Simulation summary

When iridium monosilicide (IrSi) (Pm-3m) is calculated with LDA (remark: without LO-TO splitting), the ω_max(Γ) is 191 cm⁻¹.

When Pt2CuAl (P4/mmm) (+1.2% uniaxial strain along [001]) is calculated with MACE-MPA-0 (machine-learned potential) (remark: without LO-TO splitting), the ω_max(Γ) is 242 cm⁻¹.